## LaOs2Si2 in I4/mmm
PET-OMAD-S (machine-learned potential) results
remark: without LO-TO splitting
highest phonon wavenumber at q = 0 (without LO–TO splitting): 377 cm-1

## wurtzite AlN
LAK results
effective mass of electrons: 0.32 m_0